Calculated properties

Q: What does r2SCAN+rVV10 give for tetragonal (P42/nmc) HfO2 with Sc on 12.5% of the cation sites and Ta on 12.5% of the cation sites (stress-free, one quasi-random Hf24Sc4Ta4O64 cell) (remark: the tetragonal cell is distorted, and is tetragonal only on average)?
A: The average volume per cation is 32.98 Å^3.

Q: What does ωB97M-V/SMD//B3LYP-D4 with 12 explicit outer waters give for [Ga(CHO2)(H2O)5]²⁺(aq) (octahedral, singlet, ligand bound by 1 carboxyl O; ligand, in any protonation state: formate)?
A: The net IAO charge on the outer-sphere waters is 0.75 e.

Task: estimate the DFT-r2SCAN result for tungsten silicide (WSi2) (space group #139) (C11b structure, uniaxial compression along [001], all other stress components relaxed).
Answer: interatomic distance of the Si-Si neighbours stretched most by the load at 0% strain in compression 2.628 Å, interatomic distance of the Si-Si neighbours stretched most by the load at 0.8% strain in compression 2.625 Å, interatomic distance of the Si-Si neighbours stretched most by the load at 2% strain in compression 2.619 Å, interatomic distance of the Si-Si neighbours stretched most by the load at 4% strain in compression 2.614 Å, interatomic distance of the Si-Si neighbours stretched most by the load at 6% strain in compression 2.610 Å and interatomic distance of the Si-Si neighbours stretched most by the load at 8% strain in compression 2.607 Å

Q: What does r2SCAN-D4//ωB97X-D3(BJ) give for the gas-phase dissociative ionization e⁻ + Ta(OMe)4 → Ta(OMe)3⁺ + OCH3 + 2 e⁻ (remark: not checked against measurements)?
A: The thermochemical reaction threshold ΔE(0 K) is 9.44 eV.

Q: What does rev-vdW-DF2 give for *SiH2F → *SiHF + *H over Rh(211) (remark: not checked against measurements; a bond is so stretched that an adsorbate may be little more than its pieces)?
A: The surface reaction energy ΔE, each adsorbate in its own cell is -0.77 eV.

Q: What does transition-state theory on rev-vdW-DF2//r2SCAN+rVV10 give for the ligand transfer F* + Ga(NMe2)3 → NMe2* + GaF(NMe2)2, which hands NMe2 to a top Hf atom (originally bonded to 6 F) on HfF4 surface with (100) orientation (surface unit cell of 1.52 nm²) (remark: r2SCAN+rVV10 missed its lab check on barriers; a higher saddle may lie on the way; a lower path may exist; the products lie above the transition state)?
A: The log10 of the rate constant (s⁻¹) from the adsorbed state at 150 °C is 3.0, the log10 of the rate constant (s⁻¹) from the adsorbed state at 250 °C is 4.7 and the log10 of the rate constant (s⁻¹) from the adsorbed state at 350 °C is 5.9.

Q: What does scalar-relativistic r2SCAN give for an isolated pair of neutral Na and Nb atoms (lowest electronic state found, the interaction energy over the bare nuclei's repulsion) (remark: not checked against measurements)?
A: The screening function at r = 1.8 Å is 0.00108, the screening function at r = 2 Å is 0.000547, the screening function at r = 2.2 Å is 0.000208, the screening function at r = 2.4 Å is 3.34e-06 and the screening function at r = 2.6 Å is -0.000147.

Q: What does RPBE//rev-vdW-DF2 give for CH3NH(ads) → CH3(ads) + NH(ads) on TaSi2(10-12) with Si termination (remark: not checked against measurements; the surface itself rearranges)?
A: The surface reaction energy ΔE, each adsorbate in its own cell is -0.55 eV.